DFT results

MgCd3S2Se2 in R3m was studied in GGA-PBEsol, where its volume equals 25.9 Å³ per atom.